[transition-state theory on HSE06-D3(BJ)//r2SCAN+rVV10] Cu2O(100) with 5.6 bridging OH per 100 Å² (model for the native oxide on copper), reaction O-H* + MoCl5 → O-MoCl4* + HCl at a full inhibitor layer of acetic acid (bound by AcOH + OH* → C2H3O2* + H2O; 5.6 per nm²), less one molecule per cell,, 1.43 nm² cell, gas at 10 Pa (remark: not checked against measurements; an unconfirmed saddle; with estimated vibrations): Arrhenius activation energy of the reaction from the adsorbed state (400 °C) = 1.29 eV, log10 of the rate constant of the reaction from the adsorbed state in s⁻¹ (400 °C) = 3.6, log10 of the reaction probability per collision (400 °C) = -2.8